r²SCAN+rVV10 predicts that the ligand transfer Cl* + HI → I* + HCl, which hands I to a top Mg atom (originally bonded to 5 Cl) on MgCl2(10-14) (1.56 nm² cell) (remark: the saddle may be that of another motion) has a TS Bader partial charge on the reacting Cl atom of -0.37 e, a TS Bader partial charge on the reacting H atom of 0.34 e and a TS Bader partial charge on the reacting I atom of -0.80 e.